Simulation summary

We ran PET-OMAD-S (machine-learned potential) on CdSb2 (space group Pna21) and found that its lowest optical phonon at the zone centre (negative if imaginary) is 12.11 cm⁻¹, its mean lattice thermal conductivity at 300 K is 1.810 W/(m K) and its mean lattice thermal conductivity at 300 K with a single isotope of each element is 1.815 W/(m K).
We ran r²SCAN on ordered PbS0.2Se0.6Te0.2 (space group R3m) and found that its lowest optical phonon at the zone centre (negative if imaginary) is 12.84 cm⁻¹.